orthorhombic Ca₂Al₂O₅ (Ima2), Pd on the Ca site (PdCa), site fraction 1/8 by r2SCAN+rVV10 => total spin magnetic moment of the cell 2 Bohr magnetons, maximum local spin moment 1.304 Bohr magnetons
orthorhombic YSO (Cmce), neutral vacant O site (VO), 36-atom supercell, referenced to the pure elements by HSE06 => defect formation energy 6.60 eV
hexagonal Li3Sb (P63/mmc), neutral Li vacancy (11-fold site), under +2.4% of biaxial strain in the (0001) plane, 24-atom cell by PBEsol (remark: doubtful) => total spin magnetic moment of the cell 0.099 Bohr magnetons, maximum local spin moment 0.007 Bohr magnetons
tetragonal Ca₃ZrPd₄ (P4/mmm), (1 1 0) surface, thickness t = 12.0 Å by PBEsol => surface energy 0.95 J/m^2